DFT results

r2SCAN run on a-InGaZnO (In:Ga:Zn = 10:1:1), O atom (bonded to 3 In; to 4 In without the defect; 3.59 Å from the defect) at an O vacancy (charge 0; the missing O was bonded to 3 In; nearest metals In at 1.3 Å, In at 1.9 Å, In at 2.5 Å, In at 3.6 Å and In at 3.6 Å) (remark: not checked against measurements; a learned potential made the glass; includes a lasting rearrangement of the glass; with the core hole its sign may differ) finished: initial-state O 1s binding-energy shift (relative to its element's mean in the defect-free film) = -0.60 eV, initial-state O 1s binding-energy shift (relative to the same atom without the defect) = -0.41 eV
ωB97X-D3(BJ) run on gaseous FeCp(NH2), name: amido(cyclopentadienyl)iron finished: shortest Fe-C distance (center to ligand) = 2.229 Å, longest Fe-C distance (center to ligand) = 2.331 Å, Fe-N distance = 1.854 Å, Cp-Fe-N angle = 176 degrees
transition-state theory on RPBE with r²SCAN+rVV10's prefactor run on single molybdenum adatom on molybdenum (110) with indium on a quarter of the top-layer lattice sites (remark: not checked against measurements; the added element's arrangement is assumed; the prefactor is assumed, and may be tenfold off) finished: rate per path of exchange with a surface atom (25 °C) = 5.2e-20 s⁻¹, rate per path of exchange with a surface atom (100 °C) = 1.7e-13 s⁻¹, rate per path of exchange with a surface atom (250 °C) = 4.8e-06 s⁻¹, rate per path of exchange with a surface atom (400 °C) = 0.064 s⁻¹
transition-state theory with Eckart tunneling on r²SCAN-D4//ωB97X-D3(BJ) run on gas-phase oxygen transfer Ir(C2H4)Cp + N2O → IrO(C2H4)Cp + N2 (remark: the same calculation in ωB97M-V missed its lab check on rates; spin-contaminated) finished: log10 of the rate constant in cm³ molecule⁻¹ s⁻¹ (100 °C, high-pressure limit) = -14.9, log10 of the rate constant in cm³ molecule⁻¹ s⁻¹ (200 °C, high-pressure limit) = -14.7, log10 of the rate constant in cm³ molecule⁻¹ s⁻¹ (300 °C, high-pressure limit) = -14.5, log10 of the rate constant in cm³ molecule⁻¹ s⁻¹ (400 °C, high-pressure limit) = -14.3
rev-vdW-DF2//r²SCAN+rVV10 run on hydroxylated monoclinic ZrO₂(1̄11) with 4.5 bridging OH nm⁻², tricarbonyl(trimethylenemethane)ruthenium adsorbed on a full inhibitor layer of butanal (bound by butanal + H* → C4H9O*; 3.0 per nm²), lateral cell area: 1.33 nm² (remark: not checked against measurements) finished: molecular adsorption energy (negative if bound) = -0.47 eV
r2SCAN run on cerium-doped Hf₀.₅Zr₀.₅O₂ in the polar Pca2_1 phase, Ce on 9.38% of cation sites, unstressed, one Zr₁₅Hf₁₄Ce₃O₆₄ special quasi-random structure, single-domain, long axis labelled 1, positive 3 along the polarization relative to the fluorite parent phase (remark: not checked against measurements) finished: piezoelectric constant e33 = -1.46 C/m², piezoelectric constant e31 = -1.80 C/m², piezoelectric constant e32 = -1.59 C/m², piezoelectric constant e15 = -0.25 C/m², piezoelectric constant e24 = 0.67 C/m²
ωB97M-V//r²SCAN+rVV10 run on H-terminated Si₀.₅Ge₀.₅(100)-(2×1) (one H per dimer atom), reaction SiH3Me → SiH2Me* + H* (opening one of the surface's Si-Ge bonds; SiH3Me = methylsilane), lateral cell area: 1.22 nm² (remark: not checked against measurements; one random arrangement of the alloy) finished: reaction energy (from the separated reactants to the adsorbed products) = -0.38 eV
ωB97M-V//ωB97X-D3(BJ) run on Br⁻ production by DEA to gas-phase AlFBr with AlF as the neutral fragment (remark: not checked against measurements) finished: thermochemical threshold energy at 0 K = -1.25 eV
ωB97M-V//ωB97X-D3(BJ) run on the gas-phase dissociative ionization e⁻ + GaF2I → GaF2 + I⁺ + 2 e⁻ (remark: not checked against measurements) finished: thermochemical threshold energy at 0 K = 13.15 eV
LAK on r²SCAN geometries run on Ga-Zn-O in the amorphous phase (Ga:Zn at. ratio 1:2), O atom (bonded to 1 Ga and 3 Zn; to 4 Zn without the defect; 2.72 Å from the defect) at interstitial H (charge -1; as H on metal; nearest metals Zn at 1.6 Å, Zn at 1.8 Å, Zn at 2.8 Å, Zn at 3.2 Å and Ga at 3.3 Å) (remark: such values missed their lab check; a learned potential made the glass; usually not the lowest form at this charge; includes a lasting rearrangement of the glass) finished: quadrupole coupling C_Q of ¹⁷O = 2.36 MHz
r²SCAN-D4/SMD//B3LYP-D4 run on hydrolysis of the Si–O bond in the SiO₂ cluster model Si(OH)₃-OSiH₃ by H2O in aqueous solution, +3 explicit H2O, pure H2O, associative, not the lowest path found (remark: this method missed its lab check) finished: Gibbs energy barrier at 25 °C (largest rise from the reactants or any minimum reached first) = 72.7 kJ/mol
spin-polarized r²SCAN+rVV10 on geometries relaxed without spin run on FE BaTiO₃ (tetragonal, P4mm, (001) orientation) between the Co-terminated faces of two CoAl(001) electrodes shorted together, TiO₂-terminated film of 17 cation planes, CoAl electrodes (CsCl structure) coherently strained to the film, sharp interfaces, monodomain (remark: the same calculation in r2SCAN+rVV10 missed its lab check; carriers spilled into the film in r2SCAN+rVV10, so barriers and fields reflect a pinned band edge, not the interface; includes any change in the interface's bonding) finished: change in the electron barrier on polarization switching (pointing away from the electrode minus toward it) = 0.58 eV
transition-state theory with Eckart tunneling on PW6B95-D3(BJ)//ωB97X-D3(BJ) run on gas-phase formation of RuHCl₃ and BH₂Cl from RuCl₄ and BH₃ via ligand exchange (remark: not checked against measurements; in ωB97M-V at 300 °C it's limited by collisions, so only an upper bound; a ground state's spin is unsure; overstated, as the saddle lies below the reactants) finished: log10 of the rate constant in cm³ molecule⁻¹ s⁻¹ (100 °C, high-pressure limit) = -9.2, log10 of the rate constant in cm³ molecule⁻¹ s⁻¹ (200 °C, high-pressure limit) = -9.2, log10 of the rate constant in cm³ molecule⁻¹ s⁻¹ (300 °C, high-pressure limit) = -9.1, log10 of the rate constant in cm³ molecule⁻¹ s⁻¹ (400 °C, high-pressure limit) = -9.1
scalar-relativistic CCSD(T) run on pair of neutral Sb and Pt atoms in vacuum, lowest electronic state found, relative to the separated-atom limit (remark: not checked against measurements) finished: interaction energy (0.9 Å apart) = 510.1 eV, interaction energy (1 Å apart) = 323.9 eV, interaction energy (1.1 Å apart) = 208.3 eV
HSE06 run on β-Si3N4 in P63/m, Si on N's site, on the N site with 3 Si neighbours at a mean 1.73 Å, net spin 1 μB at charge 0 and 0 μB at charge -1, in a metastable form at charge -1 (remark: one charge is never the lowest (negative U)) finished: mass-weighted displacement ΔQ between the charge states (0/-1) = 0.96 amu^½ Å, largest displacement of an atom between the charge states (0/-1) = 0.14 Å
r2SCAN run on amorphous In-Ga-Zn oxide (In:Ga:Zn = 5:1:6), 13 non-hydroxyl O atoms (those within 4 Å of the defect) at interstitial H (charge -1; as a hydroxyl; nearest metals In at 2.5 Å, In at 2.6 Å, Zn at 2.6 Å, Zn at 2.7 Å and In at 2.9 Å) (remark: not checked against measurements; a learned potential made the glass; it may ionize in a larger cell; metals trap two of the electrons, and in HSE06 such forms are almost never as stable as charge +1; includes a lasting rearrangement of the glass; without the cell's charged background, about 0.2 eV higher per unit of positive charge) finished: mean initial-state O 1s binding-energy shift (relative to the same atoms without the defect) = -0.07 eV
HSE06 on r²SCAN geometries run on a-InGaZnO (In:Ga:Zn = 1:3:2), O atom (bonded to 1 In and 2 Ga at 1.89 to 2.16 Å), non-defective cell, melt-quench realization 1 (remark: such values missed their lab check; a learned potential made the glass) finished: quadrupole coupling C_Q of ¹⁷O = 4.73 MHz
HSE06 ΔSCF on r²SCAN+rVV10 geometries run on α-cristobalite SiO₂(101) surface with 4.9 single silanol groups per nm², O atom (in Cl3HHfInO2; bonded to H and In; accepting an H bond from O) of the adsorbed product of the step In-O-H* + HfCl4 → In-O-HfCl3* + HCl (earlier: InMe3 binds at O-H and loses Me as CH4, then H2O replaces the grafted group's Me with OH, releasing CH4 (twice)), areal coverage of 0.61 per square nanometer (remark: not checked against measurements; the product may have lower forms) finished: core-level O 1s binding-energy shift (relative to O bonded to 2 H in gaseous H2O) = -2.20 eV
ωB97M-V/SMD//B3LYP-D4 run on aqueous Ge–H oxidation of germanium, modeled as a GeH₂(GeH₃)-H cluster, with H₂O₂ as the oxidant, concerted oxidation with 3 additional explicit waters, etchant concentration 1 mol L⁻¹ (remark: this method missed its lab check; probably too high, as this functional overestimates saddles with a long O-O bond) finished: electronic energy of the transition state relative to the separated reactants (Ge-O forms, H-O forms, Ge-H breaks, O-O breaks and 4 H transfers) = 126.5 kJ/mol
r²SCAN+rVV10 run on XeF₂ adsorbed on the clean NiSi(010) surface, indexed in the Pnma setting with b shortest, coverage 0.89 per nm², reacted: split into Xe (on Ni) and 2 × F (on Si), 2 Xe-F bonds opened (remark: the thin slab distorts; the surface is metastable, as it has a lower form) finished: nonlocal dispersion term of the adsorption energy = -0.26 eV
DD-PBE0 run on N on O's site in amorphous In-Ga-Zn oxide (In:Ga:Zn = 1:1:2), at an O site originally bonded to Zn at 1.94 Å, Zn at 2.00 Å, In at 2.12 Å, Ga at 2.14 Å, Fermi level at the conduction band minimum, against ½N2 and ½O2 (remark: a learned potential made the glass; not checked against measurements, and a related check on crystals missed; a single hole may be bound too weakly; one site in one model) finished: formation energy (charge 0) = 4.75 eV
binary-encounter-Bethe (BEB) theory on Hartree-Fock orbitals with an ωB97M-V threshold run on gaseous CdCl2, name: cadmium dichloride (remark: not checked against measurements) finished: total electron-impact ionization cross section at 100 eV = 9.93 Å², total electron-impact ionization cross section at 200 eV = 7.99 Å², total electron-impact ionization cross section at 500 eV = 4.80 Å², total electron-impact ionization cross section at 1000 eV = 2.95 Å²
PBEsol run on rutile-type TiO₂ with 2 substitutional Y on the Ti sublattice and 1 vacancy on the O sublattice per 16-formula-unit cell, minimum-energy configuration among those examined, no residual stress, sp. gr. P1, rutile parent-cell axes (a ≤ b) (remark: not checked against measurements; the rutile cell is partly reconstructed; the rutile cell can't hold a distortion that may lower it) finished: lattice constant a = 4.643 Å, lattice constant b = 4.666 Å, lattice constant c = 3.035 Å, volume per formula unit = 32.83 Å³, largest deviation of a cell angle from 90° = 3.1 degrees
r2SCAN run on amorphous InGaZnO4 of low density (5.53 g/cm³), O atom (bonded to 1 In, 1 Ga and 2 Zn; 3.00 Å from the defect) at interstitial H (charge -1; as H on metal; nearest metals Ga at 1.5 Å, Ga at 2.5 Å, Ga at 2.6 Å, Zn at 3.2 Å and Ga at 3.4 Å) (remark: such values missed their lab check; a learned potential made the glass; usually not the lowest form at this charge; includes a lasting rearrangement of the glass) finished: quadrupole coupling C_Q of ¹⁷O = -2.75 MHz, field-gradient asymmetry η = 0.69
r²SCAN with semicore states run on In-Ga-O in the amorphous phase (In:Ga at. ratio 1:5), O atom (bonded to 3 Ga at 1.85 to 1.97 Å), non-defective cell, melt-quench realization 2 (remark: such values missed their lab check; a learned potential made the glass) finished: quadrupole coupling C_Q of ¹⁷O = 7.42 MHz
r²SCAN-D4/SMD//B3LYP-D4 run on breaking of the Si-N bond in a cluster model of SiCN, Si(NH₂)₃-N(CH₃)₂, by HF with H₃O⁺ participation in the aqueous phase, 3 additional explicit water molecules, 1 M preassociated etchant, associative pathway (remark: this method missed its lab check; probably overstates the barrier, as another protonated group would leave first; ωB97M-V's Si-N barriers are far below those from measured etch rates) finished: Gibbs energy barrier at 25 °C (largest rise from the reactants or any minimum reached first) = 47.7 kJ/mol, log10 of the Eyring rate per bond in s⁻¹ (25 °C, 1 mol/L of preassociated etchant) = 4.4
ωB97M-V//ωB97X-D3(BJ) run on gas-phase ion-pair formation e⁻ + Ir(CO)(PMe3) → Ir(CO)⁻ + PMe3⁺ + e⁻ (remark: not checked against measurements; far from the other functionals; includes a large, rough spin-orbit shift) finished: thermochemical threshold energy at 0 K = 9.20 eV
r²SCAN+rVV10 run on freestanding (011)-oriented monoclinic HfO₂ (P21/c) thin film with a thickness of 8 cation layers, each surface carrying 3 added NH₃ per 37 Å² (remark: not checked against measurements; sensitive to the arrangement of H) finished: effective coordination number in cation layer 7 (counted from the face with the higher vacuum level) = 6.7, effective coordination number in cation layer 8 (counted from the face with the higher vacuum level) = 6.7
HSE06 (partly with r²SCAN force constants) + T-matrix and Boltzmann transport run on beta-gallium sesquioxide in No. 12, P-for-Ga substitution (P_{Ga}), 1 × 10²⁰ defects per cm³ on tetrahedral gallium sites, each of charge +2, excluding scattering by free electrons and holes (remark: the same calculation in r2SCAN missed its lab check on dopants that give free carriers) finished: mean phonon-defect scattering rate from the mass change alone (1.5 THz) = 0.12 ns⁻¹, mean phonon-defect scattering rate from the mass change alone (2 THz) = 0.43 ns⁻¹, mean phonon-defect scattering rate from the mass change alone (3 THz) = 1.9 ns⁻¹, mean phonon-defect scattering rate from the mass change alone (4 THz) = 9.1 ns⁻¹, mean phonon-defect scattering rate from the mass change alone (6 THz) = 33 ns⁻¹
transition-state theory on HSE06-D3(BJ)//r²SCAN+rVV10 with a ωB97M-V cluster correction run on otherwise chlorine-terminated Si(001)-2×1 surface, reaction SiCl4(g) → SiCl3* + Cl* (dissociative adsorption) at the two atoms of one dimer (bare Si and bare Si), periodic cell with a 2.36 nm² cross section (remark: r2SCAN+rVV10 missed its lab check on barriers) finished: log10 of the rate constant of crossing the barrier in s⁻¹ (from the adsorbed state, 800 °C) = 8.7, log10 of the rate constant of crossing the barrier in s⁻¹ (from the adsorbed state, 1000 °C) = 9.2
LDA run on layered hexagonal AlN co-doped with 16.7 cat% Ca and 8.33 cat% Ta, held flat, unstressed, disorder represented by a single Al₃₆Ca₈Ta₄N₄₈ quasirandom cell (remark: not checked against measurements) finished: energy relative to the wurtzite phase = 152.4 meV per formula unit
r2SCAN run on Hf₀.₅Zr₀.₅O₂ in the tetragonal P42/nmc structure with Sc replacing 12.5% of the cations, charge-balanced by vacancies on 3.12% of the O sites, on a (111) polar-phase template at +2% epitaxial strain, in its own energetically favored orientation, one Hf₁₄Zr₁₄Sc₄O₆₂ quasirandom configuration (remark: not checked against measurements; the tetragonal cell is distorted, and is tetragonal only on average) finished: mean optical permittivity = 4.77